- trigonal VTiN (space group P3m1), (11-20) slab, 7.2 Å thick film: PBEsol WF 3.37 eV
- orthorhombic Ag3CuCs4O4 (space group Fmm2): HSE06 Θ_D (elastic) 146.1 K
- monoclinic Bi2In3La (space group C2/c), (001) slab, 9.2 Å thick film: HSE06 mean density of states in a window of roughly ±0.2 eV centred on E_F 0.287 states/eV per atom
- L12 FePd3 (space group Pm-3m), Ir substituting for Fe, 1 in 8: PBEsol mean density of states in a window of roughly ±0.4 eV centred on E_F 1.066 states/eV per atom, spin polarization near the Fermi level -40.15 %, largest local spin magnetic moment μ_spin 3.362 Bohr magnetons
- monoclinic InNaK2Br4 (space group P2/m), neutral sodium vacancy, 32-atom host supercell, chemical potentials taken from the elemental phases: r²SCAN ΔE_f 3.27 eV
- hexagonal GaPt2Mg4Si (space group P-6m2), (11-20) slab, 8.6 Å thick film: r2SCAN+SOC WF 4.22 eV
- Heusler AlRh2Mn, (110) slab, 8.4 Å thick film: r²SCAN magnetic moment per atom 1.21 μB per atom
- monoclinic Al4InP2As3 (space group Cm): LDA directionally averaged hole effective mass (harmonic mean) 0.248 m_e
- tetragonal Pd2Co (space group I4/mmm), neutral palladium antisite on the cobalt site, 27-atom supercell: PBEsol mean radial displacement of the defect's first coordination shell (positive outward) 0.042 Å, maximum host-atom displacement Δr_max 0.043 Å
- In2SeS (space group Pmn21), (100) surface, 10.1 Å film: optB86b-vdW (remark: doubtful: it includes the strain energy of another functional's geometry) surface energy per unit area 0.65 J/m^2
- hexagonal NaBrF2 (space group P6_3/mmc), iodine incorporated on the bromine sublattice, on 1 of 8 sublattice sites: LDA (remark: doubtful: it includes the strain energy of another functional's geometry) ΔE_sub -0.25 eV
- Cd5S3Te2 (space group R3m): r²SCAN cell parameter a 4.344 Å, unit-cell edge length c 53.35 Å